First-principles data

| compound | space group | method | total magnetic moment per atom [μB/atom] |
|---|---|---|---|
| Cu3In2Ga3P2S6 | I-42m | r²SCAN+rVV10 | 0.00 |
| Cs₃OsO₆ | P6₃/mmc | DFT-r2SCAN | 0.00 |
| GaCr₂TiN₂ | P6₃/mmc | DFT-r2SCAN | 0.00 |
| CuSi2 | Fm-3m | DFT-r2SCAN | 0.00 |
| InAl₃O₆ | Pca2₁ | DFT-r2SCAN | 0.00 |
| CuGaO₃ | R-3m | DFT-r2SCAN | 0.00 |
| NbV₃O₁₀ | P-4m2 | r²SCAN+rVV10 | 0.00 |
| HfTiMnC | P4mm | DFT-r2SCAN | 0.43 |